Simulation summary

rhombohedral Sc4C2S in R-3m, rhombohedral by r2SCAN => first-step aluminum uptake by weight of starting material 4.0 %